Simulation summary

Compound; Symmetry; Case; Method; Remark; Result
Al5Co; P-3m1, trigonal; Ge_Al (site 2 of 3), 1 in 20; DFT-r2SCAN; -; "density of states within about 0.4 eV of the Fermi level 0.444 states/eV per atom; spin polarisation near the Fermi level -19.76 %; net spin moment of the cell 2.996 μB; largest spin moment on one atom 0.995 μB"
Ga2La5; C2/c, monoclinic; Si_Ga, 1 in 8; DFT-HSE06; doubtful: the cells may differ in a second way, such as a distortion that only some of them made, so their differences needn't come from the stated change; density of states within about 0.4 eV of the Fermi level 0.865 states/eV per atom
Ba2Na2O2S4U; P-1, triclinic; Cl_O, 1 in 6; DFT-r2SCAN; doubtful: it includes the strain energy of another functional's geometry; substitution energy 2.0 eV
AgBiSe3Sr; P21/m, monoclinic; Sb_Bi, 1 in 4; evGW@r²SCAN; -; "computed widest gap near the Fermi level 1.637 eV; computed gap between filled and empty levels 1.637 eV"
GaInPt4Y2; P-3m1, trigonal; -; DFT-HSE06; -; density of states within about 0.2 eV of the Fermi level 0.449 states/eV per atom
CuSiY (11-20) surface; P63/mmc, hexagonal; 10.2 Å film; DFT-r2SCAN; -; computed band gap 0.0 eV
CdHg6S8Zn; P-42m, tetragonal; neutral V_S (next to 3 Hg and 1 Zn), 32-atom cell; HISS; -; "computed widest gap near the Fermi level 1.885 eV; computed gap between filled and empty levels 1.885 eV"
C2Nb2V (001) surface; C2/m, monoclinic; 16.5 Å film; DFT-HSE06; -; density of states within about 0.2 eV of the Fermi level 0.361 states/eV per atom
AgF6Na2Tl; R3, rhombohedral; neutral Tl_Na (site 2 of 2), 30-atom cell, from the pure elements; DFT-HSE06; -; defect formation energy 2.3 eV
GeO6SnZn2; R3, rhombohedral; -; DFT-PBEsol; -; volume 10 Å³/atom
Ba5Ca (10-10) surface; P-62m, hexagonal; 19.1 Å film; HSE12s; doubtful: the cells may differ in a second way, such as a distortion that only some of them made, so their differences needn't come from the stated change; density of states within about 0.2 eV of the Fermi level 1.443 states/eV per atom
Si5Sn2; C2/m, monoclinic; Bi_Si (site 2 of 5), 1 in 30; r²SCAN+rVV10; doubtful; "net spin moment of the cell 0.250 μB; largest spin moment on one atom 0.028 μB"
Ba2I2MgS2 (100) surface; I4/mmm, tetragonal; 12.4 Å film; TM; -; ionization energy 4.4 eV
AgIr2Mg3; -; (110)-oriented film, about 11 Å thick (on the ordered crystal's own axes), with Cu for the outermost Ag; DFT-PBEsol; -; "mean distance to the nearest neighbour 2.658 Å; height between the outermost atoms 9.209 Å; distance from a replaced site to the nearest atom of the rest of the film 2.651 Å"
Ru2CoPtAl4; Cmmm; neutral Ru vacancy, 32-atom cell; DFT-r2SCAN; -; "mean outward shift of the defect site's first shell of neighbours -0.012 Å; largest shift of a host atom 0.040 Å"
CdMg2S2Se (010) surface; Cmc21, orthorhombic; 3.6 Å film; MS0; doubtful: it includes the strain energy of another functional's geometry; surface energy 0.4 J/m2